At the PBE+D3 level, Al2B3P5 (Cm) (remark: doubtful: it includes the strain energy of another functional's geometry) shows a heat of formation of -0.3 eV/atom. According to r2SCAN, ordered Ge0.5Sn1.5SiN4 (Pm) (remark: doubtful) has a harmonic mean of the directional hole effective masses of 9.247 m_0. At the HSE06 level, KYS2(11-20) surface (R-3m) (8.1 Å slab) shows an electron affinity χ of 1.8 eV. According to LDA, PbZnSSe (P3m1) (remark: doubtful: the cell's symmetry or starting geometry may have kept it from a lower structure) has a heat of formation of -0.5 eV/atom. At the vdW-DF-C09 level, an ultrathin sheet of Sb2SeTe2 (R3m) (1 monolayer) shows a heat of formation of -0.1 eV/atom. According to PBE, ordered Ba0.1Sr0.1Ca0.8 (P4/m) (remark: doubtful: the average over energy may be far from the value at the Fermi level itself, and can even change the other way) has an electronic density of states near the Fermi level (within about 0.4 eV) of 1.273 states/eV per atom. According to revTPSS, a sheet of 2H-SnS2 (P-3m1) (2 layers) has an electron affinity χ of 5.2 eV. Measurements on SnS2 (P-3m1) find an electron affinity of 4.16 eV (single crystal, 300 K, slight surface contamination, possible band bending, XPS and IPES). According to LDA, β-TaNO has a shortest interatomic distance d_min of 2.001 angstrom. At the PET-MAD-S 1.6+D3(BJ) (machine-learned potential) level, ordered Sc0.5In0.5N(100) surface (C2/m) (14.5 Å slab) shows a surface energy of 2.6 J m⁻². According to PBE+D3(BJ), a sheet of ZrTe2 (P-3m1) (4 layers) has a cleavage energy Ecl of 0.6 J m⁻². At the PBE level, antifluorite Li2S(110) surface (Fm-3m) (4.0 Å slab) shows a surface energy of 0.5 J m⁻². At the PBEsol level, HfZrCN(11-20) surface (P3m1) (4.8 Å slab) shows a surface energy of 3.1 J m⁻². According to MACE-MPA-0 (machine-learned potential), Ba3Zn3AsPTeO14 (P3) has an aggregate shear-wave velocity VS of 2.488 km s⁻¹ and a Debye temperature ΘD from the average sound velocity of 333.6 K. At the PBE level, TaAs(100) surface (I41md) (3.4 Å slab) shows an electron affinity χ of 4.8 eV. At the optB88-vdW level, Nb2WCrN2(110) surface (P4mm) (4.3 Å slab) (remark: doubtful) shows an electronic density of states near the Fermi level (within about 0.2 eV) of 0.695 states/eV per atom. At the vdW-DF-cx level, a Va_In[0] center in YSc2InN4 (C2/m) (periodic cell with 32 atoms) (remark: doubtful: the moment doesn't fit the electron count, so bands are partly filled on this k-mesh) shows a net spin magnetic moment per cell of 0.767 μB and a maximum spin magnetic moment on a single atom of 0.092 μB. At the PBE level, GeSe2(100) surface (Fdd2) (12.7 Å slab) shows an electron affinity χ of 4.3 eV. According to PET-OMat-S (machine-learned potential), Hf3VO8 (C2/m) has a Debye temperature ΘD from the average sound velocity of 510.5 K. At the revPBE+D3(BJ) level, an In_Sn center (next to 2 S and 4 Se) in a sheet of Sn2GeSSe5 (16.7% In-doped) shows a maximum spin magnetic moment on a single atom of 0.136 μB. At the RPBE level, delafossite CuInO2(10-10) surface (R-3m) (5.8 Å slab) (remark: doubtful: it includes the strain energy of another functional's geometry) shows a surface energy of 1.0 J m⁻². According to r²SCAN+rVV10, a Bi_Te center (site 4 of 4) in ordered Cd0.75Hg0.25Te (R3m) (1/16 substitution) (remark: doubtful: the moment doesn't fit the electron count, so bands are partly filled on this k-mesh) has a net spin magnetic moment per cell of 0.555 μB and a maximum spin magnetic moment on a single atom of 0.170 μB. At the r2SCAN level, PdNiGeSi(100) surface (Pmn21) (5.2 Å slab) shows an electronic density of states near the Fermi level (within about 0.2 eV) of 0.404 states/eV per atom. According to PBE, Ni2Au3Al3(110) surface (P4mm) (4.6 Å slab) has an electronic density of states near the Fermi level (within about 0.2 eV) of 0.557 states/eV per atom. According to PBEsol+D3(BJ), the (11-20) surface of InGaSb2 (P3m1) (9.1 Å film) (remark: doubtful: it includes the strain energy of another functional's geometry) has a surface energy of 0.6 J m⁻². At the r2SCAN level, SnGeTi2O8 (Pmmm) (remark: doubtful: the cell and its end members may not have kept one structure) shows a GeTiO4–SnTiO4 mixing energy (Pmmm endmembers as reference) of 16.34 meV/atom. At the PBE level, TiVSi4(010) surface (Amm2) (5.2 Å slab) shows an electronic density of states near the Fermi level (within about 0.2 eV) of 0.711 states/eV per atom. At the LDA level, CaCu5 (P6/mmm) (remark: doubtful: it includes the strain energy of another functional's geometry) shows a heat of formation of -0.1 eV/atom. According to PBEsol, CePd2Ga2(100) surface (P4/nmm) (8.4 Å slab) has a work function φ of 4.1 eV. According to PBEsol, a Va_Ti[0] center (14-fold site) in Ti5Ga4 (P63/mcm) (supercell of 36 atoms, under gallium-rich conditions) has a formation enthalpy of 1.8 eV. According to PBE+D3(BJ), a P_Se center (site 3 of 3) in ordered Sn0.5Ge0.5S0.5Se1.5 (P3m1) (1/12 substitution) has a calculated highest occupied to lowest unoccupied eigenvalue gap of 0.000 eV. At the SevenNet-0 (machine-learned potential) level, MgHf2O5 (Cmcm) shows a volume per atom of 14 Å^3/atom. According to r2SCAN, Al3In3S7 (Pm) (remark: doubtful: it includes the strain energy of another functional's geometry) has an In6S7–Al6S7 mixing energy (P21/m endmembers as reference) of -20.70 meV/atom.